Calculated properties

Calculations on a neutral Te antisite on the Se site (Te_Se) (site 3 of 3) in Mg2Zn4Se3Te3 [Cm, monoclinic] (vs. pure elements, 36 atoms/cell) with DFT-r2SCAN yield a ΔEf of 0.62 eV.